First-principles data

Q: What does r2SCAN meta-GGA give for monoclinic Cs<sub>2</sub>BaZn<sub>2</sub>Te<sub>4</sub> (C2/m)?
A: The bulk elastic modulus is 16 GPa.

Task: estimate the r2SCAN meta-GGA result for monoclinic Cr<sub>2</sub>TaNbC<sub>4</sub> (P2/m).
Answer: bulk elastic modulus 264 GPa